DFT results

porous organosilicate glass (SiCOH) with two methyl groups to three Si (modelled as Si27C18O45H54), reaction Si-O + HCl → Si-Cl + H-O of one molecule with one Si-O bond, at one 1.61 Å bond picked as typical, with the attacked Si bonded to 4 O, and the leaving O to 2 Si at an angle of 149° to the bond, in the product; r2SCAN+rVV10 (remark: the glass is a bond-switching model); distance between the attacked Si and the leaving O 2.94 Å; distance of the molecule's chlorine atom from the attacked silicon atom 2.06 Å; interatomic distance between the reacting molecule's Cl and the migrating H 2.62 Å; O(leaving)–H(transferred) distance 0.97 Å
amorphous SiO2, reaction Si-O + HCl → Si-Cl + H-O of one molecule with one Si-O bond, at one 1.63 Å bond picked for a low product, with the attacked Si bonded to 4 O, and the leaving O to 2 Si at an angle of 143° to the bond, with the molecule beside it, before it reacts; r2SCAN+rVV10 (remark: a learned potential made the glass); distance between the attacked Si and the leaving O 1.63 Å; distance of the molecule's chlorine atom from the attacked silicon atom 4.04 Å; interatomic distance between the reacting molecule's Cl and the migrating H 1.29 Å; O(leaving)–H(transferred) distance 2.74 Å
a-Si2N2O, reaction Si-O + NH3 → Si-NH2 + H-O of one molecule with one Si-O bond, precursor complex at one typical site, r(Si–O) = 1.61 Å, first shell of attacked Si: 1 O + 3 N, of leaving O: 2 Si, θ(Si–O–Si) = 163°; r2SCAN+rVV10 (remark: a learned potential made the glass; other bonds change too); distance between the attacked Si and the leaving O 1.63 Å; distance of the molecule's nitrogen atom from the attacked silicon atom 3.61 Å; interatomic distance between the reacting molecule's N and the migrating H 1.03 Å; O(leaving)–H(transferred) distance 3.65 Å
amorphous SiOCN with 11% H (modelled as Si40O40N18C10H14), reaction Si-O + HF → Si-F + H-O of one molecule with one Si-O bond, at one 1.66 Å bond picked as typical, with the attacked Si bonded to 2 O, 1 N and 1 C, and the leaving O to 2 Si at an angle of 120° to the bond, with the molecule beside it, before it reacts; r2SCAN+rVV10 (remark: the glass is a bond-switching model); distance between the attacked Si and the leaving O 1.69 Å; distance of the molecule's fluorine atom from the attacked silicon atom 3.61 Å; interatomic distance between the reacting molecule's F and the migrating H 0.96 Å; O(leaving)–H(transferred) distance 1.57 Å
amorphous silicon oxycarbide with 9% C and no H (modelled as Si42C10O64), reaction Si-O + HF → Si-F + H-O of one molecule with one Si-O bond, at one 1.68 Å bond picked for a low product, with the attacked Si bonded to 3 O and 1 C, and the leaving O to 2 Si at an angle of 125° to the bond, in the product; r2SCAN+rVV10 (remark: the glass is a bond-switching model); distance between the attacked Si and the leaving O 3.61 Å; distance of the molecule's fluorine atom from the attacked silicon atom 1.59 Å; interatomic distance between the reacting molecule's F and the migrating H 1.86 Å; O(leaving)–H(transferred) distance 0.96 Å
PSG with a cation fraction P/(P + Si) of 1/9 (model Si32P4O74), reaction Si-O + NH3 → Si-NH2 + H-O of one molecule with one Si-O bond, at one typical 1.61 Å bond of the attacked SiO4 unit, leaving O shared by 2 Si with a bond angle of 156°, product-state values; r2SCAN+rVV10 (remark: the glass is a bond-switching model; other bonds change too; the attacked bond doesn't fully break); distance between the attacked Si and the leaving O 1.84 Å; distance of the molecule's nitrogen atom from the attacked silicon atom 1.86 Å; interatomic distance between the reacting molecule's N and the migrating H 3.21 Å; O(leaving)–H(transferred) distance 0.99 Å
amorphous SiO2 with one OH group to six Si (modelled as Si36O75H6), reaction Si-O + HF → Si-F + H-O of one molecule with one Si-O bond, at one 1.61 Å bond picked for a low transition state, with the attacked Si bonded to 4 O, and the leaving O to 2 Si at an angle of 130° to the bond, with the molecule beside it, before it reacts; r2SCAN+rVV10 (remark: the glass is a bond-switching model); distance between the attacked Si and the leaving O 1.61 Å; distance of the molecule's fluorine atom from the attacked silicon atom 3.65 Å; interatomic distance between the reacting molecule's F and the migrating H 0.95 Å; O(leaving)–H(transferred) distance 3.24 Å
Si32C16O48H32 supercell representing OSG (SiCOH) with one CH2 bridge per three oxygen bridges, reaction Si-O + HF → Si-F + H-O of one molecule with one Si-O bond, in the pre-reactive complex for attack at Si in 4-fold O coordination, at a typical 1.63 Å bond to a leaving O that links 2 Si at an angle of 128°; r2SCAN+rVV10 (remark: the glass is a bond-switching model); distance between the attacked Si and the leaving O 1.63 Å; distance of the molecule's fluorine atom from the attacked silicon atom 3.06 Å; interatomic distance between the reacting molecule's F and the migrating H 0.95 Å; O(leaving)–H(transferred) distance 3.55 Å
Si22C22O33H66 supercell representing low-k OSG (SiCOH) with one terminal methyl per Si, reaction Si-O + HBr → Si-Br + H-O of one molecule with one Si-O bond, at one 1.64 Å bond picked for a low transition state, with the attacked Si bonded to O at 1.61, O at 1.64, O at 1.64 and C at 1.84 Å, and the leaving O to 2 Si at an angle of 127° to the bond, in the product; r2SCAN+rVV10 (remark: the glass is a bond-switching model); distance between the attacked Si and the leaving O 3.81 Å; distance of the molecule's bromine atom from the attacked silicon atom 2.26 Å; interatomic distance between the reacting molecule's Br and the migrating H 2.53 Å; O(leaving)–H(transferred) distance 0.97 Å